Calculated properties

rhombohedral GaF3; the Bethe-Salpeter equation (on r2SCAN's bands); S1 exciton binding energy (BSE) 1.324 eV; E(first bright exciton) − E(S1) 251 meV; total oscillator strength of the lowest bright exciton 1.95 per nm³; oscillator strength of the first bright exciton along its strongest polarization direction 2.9 per nm³; energy of the lowest singlet exciton relative to the lowest triplet 265.3 meV
cubic Ba2GaSbO6 (space group Fm-3m); r²SCAN; hole effective mass in the heaviest direction 1.90 m_e; VB1–VB2 splitting at the VBM 0.00 eV; minimum energy separation to the next conduction band for states near the CBM 4.57 eV; minimum splitting between the top two valence bands near the VBM 0.00 eV; energy separation between the CBM and the opposite-spin conduction band edge 0.00 eV; splitting between the spin-up and spin-down valence band maxima 0.00 eV
rhombohedral NaPS3 (space group R3c); r²SCAN; volume 25.9 A^3/atom
cinnabar-type HgSe; r2SCAN+rVV10; conduction-band density of states effective mass 0.60 m_e; minimum directional electron effective mass 0.32 m_e; electron effective mass in the heaviest direction 0.65 m_e; energy of the next band above the CBM at the same k-point, relative to the CBM 2.10 eV; valence-band DOS effective mass 3.80 m_e; hole effective mass in the lightest direction 1.14 m_e; vs experiment: HgSe (F-43m): electron mass = 0.03 m_e (density-of-states); HgSe (zinc blende, F-43m): hole mass = 0.78 m_e
Na2H(OH) (space group Pm); GGA-PBEsol; maximum thickness-shear electromechanical coupling coefficient k² 4.4 %; maximum effective transverse piezoelectric coefficient e31,f 0.26 C m⁻²; maximum piezoelectric energy-harvesting FOM (e31,f)²/(ε_0ε_r) 0.7 GPa
LuYO2Te (space group P-3m1); r²SCAN; density 7.63 g/cm^3; decomposition energy (negative if stable) 92 meV/atom; E_coh 6.40 eV atom⁻¹
Li4Ba3SrF12 (space group Im-3m); DD-r2SCANH with spin-orbit coupling; calculated energy band gap 11.72 eV
rhombohedral Ba2NH (space group R-3m); DD-r2SCANH with spin-orbit coupling; DD-r²SCANH direct–fundamental gap difference Eg,dir − Eg 0.03 eV